YRh₂Sn [I4/mmm], +4.5% [110]/[001] shear strain by PET-OMAD-S (machine-learned potential) -> lowest optical phonon at the zone centre (negative if imaginary) 110.2 cm⁻¹
Ag2CdGeSe2Te2 [C2], -1% uniaxial strain along [010] by r2SCAN meta-GGA -> lowest optical phonon at the zone centre (negative if imaginary) 28.00 cm⁻¹
NaPt₂Se₃ [R3̄m] by PET-OMat-S (machine-learned potential) -> lowest optical phonon at the zone centre (negative if imaginary) 61.97 cm⁻¹, mean lattice thermal conductivity at 300 K 2.287 W/(m K), lattice thermal conductivity across the c axis at 300 K 3.257 W/(m K), lattice thermal conductivity along the c axis at 300 K 0.346 W/(m K), mean lattice thermal conductivity at 300 K with a single isotope of each element 2.328 W/(m K)
Sc2TiInO [P4/mmm] by DFT (PBEsol) -> transverse speed of sound in a polycrystal 3.437 km/s, elastic Debye temperature 450.9 K
CaBi2HfO6 [R3] by HSE06 hybrid DFT -> calculated band gap 4.40 eV
Mn4Ni4BiSb3 [P-43m] by PET-OMat-S (machine-learned potential) -> bulk modulus 95 GPa
CaNiCuSi [P6̄m2] by DFT (PBEsol) -> elastic constant C33 111.4 GPa, elastic constant C44 22.52 GPa, Poisson's ratio (Hill average) 0.281, longitudinal speed of sound in a polycrystal 5.409 km/s, transverse speed of sound in a polycrystal 2.987 km/s, elastic Debye temperature 386.0 K
CrAg₃Se₄ [P4̄3m] by r2SCAN meta-GGA -> energy of formation -0.21 eV per atom
In2TeS [P1] by SevenNet-l3i5+D3(BJ) (machine-learned potential) -> volume 29.2 Å³ per atom
NaCl-type cadmium selenide by HSE06 hybrid DFT (remark: doubtful) -> calculated band gap 0.41 eV [measured: CdSe (phase not stated): band gap = 1.7 eV (n-type electrode)]
Lu3GaInN5 [Imm2] by r2SCAN meta-GGA -> volume 12.6 Å³ per atom
V₃Nb [P4/mmm] by HISS+SOC -> density of states within about 0.2 eV of the Fermi level 1.317 states/eV per atom, mean Fermi velocity 4.497 10⁵ m/s
YScZr [I4mm] by SevenNet-l3i5 (machine-learned potential) (remark: without LO-TO splitting) -> top optical phonon 172 cm⁻¹
Ti₂ZnN [P6₃/mmc], +1% equibiaxial strain in (0001) by WC -> density of states within about 0.2 eV of the Fermi level 0.509 states/eV per atom
Sc₂GeSe [P6₃/mmc], at the lattice parameters of Sc₂GeTe by HSE06 hybrid DFT -> calculated band gap 0.00 eV
TlSe-type InGaTe₂, -1% equibiaxial strain in (110) by r2SCAN meta-GGA (remark: without LO-TO splitting) -> top optical phonon 228 cm⁻¹
Cd2Zn3Te5 [I-4m2], +1.2% shear strain between [100] and [001] by HSE06 hybrid DFT -> mean distance to the nearest neighbour 2.702 Å, shortest distance from Zn to its first shell of neighbours 2.671 Å, longest distance from Zn to its first shell of neighbours 2.687 Å
L12 NbIr₃, uniaxial strain ε = +3% along [110] by r2SCAN meta-GGA (remark: without LO-TO splitting) -> top optical phonon 175 cm⁻¹
TiY₃N₄ [Pm] by r2SCAN meta-GGA (remark: without LO-TO splitting) -> top optical phonon 571 cm⁻¹
CoPdAg₂In [P3m1] by mBEEF -> calculated band gap 0.00 eV
PdNiSn [P4₂/mmc] by r2SCAN meta-GGA -> density 9.211 g/cm³, mean distance to the nearest neighbour 2.556 Å, lattice constant a 4.283 Å, lattice constant c 5.579 Å, mean distance from the Pd site to its 10 nearest neighbours 2.791 Å
SnCd₄Se₅ [I4̄], +2% equibiaxial strain in (001) by r2SCAN meta-GGA -> energy relative to the unstrained cell 2.269 meV/atom, mean in-plane stress, positive in tension 0.582 GPa
Bi₃AsSe₃Te₃ [R3m] by r2SCAN+D3(BJ) -> hole mass (harmonic mean over directions) 0.253 m_e
Ni₄InSb [C2/m] by DFT-LDA -> energy of formation 0.00 eV per atom
Mg₃CdTeS₃ [R3m] by DFT (PBEsol) -> hole mass (harmonic mean over directions) 0.555 m_e, shear modulus (Hill average) 15.86 GPa, Young's modulus (Hill average) 43.15 GPa, highest zone-centre vibration of the computed cell 319.4 cm⁻¹, energy of mixing from Mg3CdTe4 and Mg3CdS4 in the P-43m structure 37.40 meV/atom, Poisson's ratio (Hill average) 0.360
Hf₂CuB₂ [Cmmm] by HSE12s -> calculated band gap 0.00 eV
MnP-type platinum silicide, +6.75% [010]/[100] shear strain by HSE06 hybrid DFT -> lowest optical phonon at the zone centre (negative if imaginary) 12.03 cm⁻¹
Al₂B₂NAs₃ [Cm] by DFT (PBEsol) -> energy of formation -0.11 eV per atom
BeZn₂HgTe₄ [P4̄2m] by TM -> energy of formation -0.25 eV per atom
SeO₂ (selenium dioxide) [P4₁2₁2] by r2SCAN meta-GGA -> highest zone-centre vibration of the computed cell 862.3 cm⁻¹
ScPS₂ [Cm] by PET-MAD-S 1.6 (machine-learned potential) -> shear modulus (Hill average) 13.99 GPa, Young's modulus (Hill average) 35.37 GPa, Poisson's ratio (Hill average) 0.264, longitudinal speed of sound in a polycrystal 4.222 km/s, transverse speed of sound in a polycrystal 2.391 km/s, elastic Debye temperature 275.4 K
Y₂GaSi₂ [P4/mbm] by r2SCAN meta-GGA (remark: doubtful: the k-mesh, or the interpolation on it, may be too coarse) -> density of states within about 0.2 eV of the Fermi level 0.364 states/eV per atom